Calculated properties

Within DFT-r2SCAN, CdSbTl(010) [#62] (7.4 Å thick film) is found to have an IP of 4.3 eV.
Within DFT-PBEsol, La$_2$STe$_2$(010) [#36] (8.8 Å thick film) is found to have an IP of 4.0 eV.
ordered ZnS$_{0.25}$Se$_{0.5}$Te$_{0.25}$(11-20) [#160] (8.0 Å thick film) was studied in DFT-PBEsol, where its IP equals 5.5 eV.
Within vdW-DF3-opt1, Br$_6$Cs$_2$Ge(110) [#225] (15.1 Å thick film) is found to have an IP of 6.5 eV.
Cl$_3$TlZn(001) [#12] (19.4 Å thick film) was studied in HSE12 (remark: doubtful: the cell may not be fully relaxed), where its IP equals 8.0 eV.
Within DFT-PBEsol, ordered Mg$_{0.5}$Hg$_{0.5}$Te(11-20) [#156] (9.2 Å thick film) is found to have an IP of 5.5 eV.
Within DFT-HSE06, Al$_2$Ga$_3$NP$_4$(010) [#8] (5.6 Å thick film) is found to have an IP of 6.0 eV.
Within DFT-HSE06, Ag$_2$MgS$_4$Si(100) [#121] (5.5 Å thick film) is found to have an IP of 6.5 eV.